Calculated properties

ZrTaSi2Te2 (No. 74) by HSE06+D3(BJ) → density of states within about 0.4 eV of the Fermi level 0.261 states/eV per atom, shear modulus (Hill average) 58.18 GPa, Young's modulus (Hill average) 140.3 GPa, highest zone-centre vibration of the computed cell 422.3 cm⁻¹, energy of mixing from TaSiTe and ZrSiTe in the P4/nmm structure 16.92 meV/atom, Poisson's ratio (Hill average) 0.206
Sc3MnPb2 (P-3m1) by GGA-PBEsol → density of states within about 0.4 eV of the Fermi level 0.984 states/eV per atom, spin polarisation near the Fermi level -41.75 %, shear modulus (Hill average) 15.18 GPa, Young's modulus (Hill average) 42.55 GPa, highest zone-centre vibration of the computed cell 219.7 cm⁻¹, largest spin moment on one atom 3.413 μB
Sr2CaNi3Si6 (No. 12) by rVV10 → density of states within about 0.4 eV of the Fermi level 0.355 states/eV per atom
HfZrCo2Zn (No. 5) by HSE → density of states within about 0.4 eV of the Fermi level 0.535 states/eV per atom
Nb2MoS6 (No. 8) by rVV10 → density of states within about 0.4 eV of the Fermi level 0.425 states/eV per atom, highest zone-centre vibration of the computed cell 384.7 cm⁻¹
CuPt (No. 51) by GGA-PBEsol → density of states within about 0.4 eV of the Fermi level 1.037 states/eV per atom, highest zone-centre vibration of the computed cell 235.8 cm⁻¹
Nb2TaTiSi2 (Immm) by LDA → density of states within about 0.4 eV of the Fermi level 0.591 states/eV per atom
CuCdZn5Se7 (No. 160) by TASK → density of states within about 0.4 eV of the Fermi level 0.215 states/eV per atom
Hf3As4 (No. 220) by rev-vdW-DF2 → density of states within about 0.4 eV of the Fermi level 0.211 states/eV per atom
Zr3Ru2NbN6 (No. 156) by r2SCAN+SOC → density of states within about 0.4 eV of the Fermi level 0.232 states/eV per atom
Mn6Ga2SnSi3 (No. 65) by LDA → density of states within about 0.4 eV of the Fermi level 0.957 states/eV per atom, spin polarisation near the Fermi level -39.20 %, largest spin moment on one atom 1.626 μB
Ba3Hf3Sb5P (No. 8) by optPBE-vdW → density of states within about 0.4 eV of the Fermi level 0.289 states/eV per atom, energy of mixing from BaHfP2 and BaHfSb2 in the R-3m structure 15.04 meV/atom
AlB2 (No. 191) by WC → density of states within about 0.4 eV of the Fermi level 0.125 states/eV per atom
WMo (No. 11) by OFR2 → density of states within about 0.4 eV of the Fermi level 0.557 states/eV per atom
Be2SnPbSb4 (No. 82) by HSE → density of states within about 0.4 eV of the Fermi level 0.050 states/eV per atom, energy of mixing from BeSnSb2 and BePbSb2 in the I-42d structure 1.069 meV/atom
HfTi4NbN6 (P4/mmm) by r2SCAN+SOC → density of states within about 0.4 eV of the Fermi level 0.419 states/eV per atom